Compound, Functional, Remark, Closest Cu separation at the diffusion saddle point (lowest-barrier hop) [Å], Height above the topmost atom of the clean surface at the saddle point of the lowest-barrier hop [Å], QTAIM (Bader) charge at the saddle point of the lowest-barrier hop [e], Unsigned Hirshfeld spin moment of the adatom in the transition state for the easiest hop [Bohr magnetons]
isolated Cu adatom on Cu(111) with in-surface Ti at a concentration of 1/4 ML, r2SCAN+rVV10, the added element's arrangement is assumed, 2.26, 1.70, -0.16, 0.11